Calculated properties

crystal & space group & method & remark & lowest optical phonon at the zone centre (negative if imaginary) [cm⁻¹] \\
\hline
Ag2AlInSTe3 & #1 & MACE-MPA-0 (machine-learned potential) & - & 30.16 \\
LuMn2Sn2 & I4/mmm & PET-OMat-S (machine-learned potential) & not the ground state & 58.35 \\
FeIr6Cu & #123 & PBEsol & - & 86.08 \\
MnVCl4I2 & #12 & rVV10 & - & 41.54 \\